First-principles data

clean Ru(0001) surface, reaction Ru(chd)(CO)3 → Ru(chd)(CO)3* (between the inhibitors; Ru(chd)(CO)3 = tricarbonyl(1,3-cyclohexadiene)ruthenium) at a full inhibitor layer of 3-hexyne (bound by hexyne → C6H9* + ½ H2; 3.2 per nm²), less one molecule per cell,, surface cell area 1.57 nm² by r²SCAN+rVV10 (remark: not checked against measurements; other bonds change too; the inhibitors move aside, over an unknown barrier) → reaction energy to the adsorbed products, relative to the separated reactants -2.70 eV